GaP doped with magnesium to a concentration of 1.2×10¹⁵ cm⁻³ at a strain of +0.43% / VASP (r²SCAN) (remark: the next with an even envelope) / splitting to the next level 24.8 meV
Si with 1×10¹⁷ cm⁻³ B at −0.55% strain / VASP (PBEsol) (remark: the next with an even envelope) / splitting to the next level 15.3 meV